Calculated properties

aqueous [AsO2(C2O4)(OH)]²⁻, tetrahedral, singlet, ligand bound by 1 carboxyl O; ligand, in any protonation state: oxalate by B3LYP-D4/C-PCM with 12 explicit outer waters -> average As–O(carboxyl) bond length 1.859 angstrom, mean As–oxo bond distance 1.659 angstrom, As–O(H) bond length (avg.) 1.733 angstrom, total number of HBs donated to the outer solvating waters 1, count of accepted hydrogen bonds from outer-sphere water 9